Task: estimate the HSE06 result for Mg2B2O5 (P-1).
Answer: net spin moment 0.0 μ_B/atom

Q: What does r²SCAN give for La7PmBi7IO32 (P2) (remark: 4f moments left out)?
A: The net spin moment is 0.0 μ_B/atom.

Q: What does r²SCAN give for TiV4WAg2 (P4/nmm) (remark: the magnetic order is undecided)?
A: The net spin moment is 0.0 μ_B/atom.

Q: What does r²SCAN give for LaPtIn (P-62m)?
A: The net spin moment is 0.0 μ_B/atom.

Task: estimate the r²SCAN result for Sc6Al4B9 (P-3m1).
Answer: net spin moment 0.0 μ_B/atom

Task: estimate the r²SCAN result for LuInF6 (Pmn2_1).
Answer: net spin moment 0.0 μ_B/atom

Task: estimate the PBEsol result for monoclinic InGaO3 (C2/m).
Answer: net spin moment 0.0 μ_B/atom

Task: estimate the r2SCAN+rVV10 result for CsRbSiTe3 (P2/m).
Answer: net spin moment 0.0 μ_B/atom

Q: What does r2SCAN+rVV10 give for In9Sn7PTe15 (R-3m)?
A: The net spin moment is 0.0 μ_B/atom.

Task: estimate the r2SCAN+rVV10 result for Li2In4GaAlSb4Te4 (P-42m).
Answer: net spin moment 0.0 μ_B/atom

Q: What does r²SCAN give for KAgGaAlO4 (Pc)?
A: The net spin moment is 0.0 μ_B/atom.

Q: What does rev-vdW-DF2 give for Ta6NbPdSe (P4/nmm)?
A: The net spin moment is 0.0 μ_B/atom.

Task: estimate the r²SCAN result for Ta8W4AsS23 (Cm).
Answer: net spin moment 0.0 μ_B/atom

Q: What does r2SCAN+rVV10 give for Bi2MoO5Cl2 (P2/c)?
A: The net spin moment is 0.0 μ_B/atom.

Q: What does r²SCAN give for Ta5Ni21Pt5Te10 (I4)?
A: The net spin moment is 0.0 μ_B/atom.

Task: estimate the r²SCAN result for Fe5Co4Si (R-3m).
Answer: net spin moment 2.0 μ_B/atom